[r2SCAN+rVV10] Ga2SrS4 (Cccm): formation energy per atom = -1.4 eV/atom
[DD-RSH-CAM with spin-orbit coupling] ZnGeF6 (Pnn2): calculated band-gap energy = 12.5 eV
[PBE+U] Mn3CaBa3O9 (P-6m2): formation energy per atom = -2.5 eV/atom
[r²SCAN] MgErF5 (P21/m): calculated density = 4.68 g/cc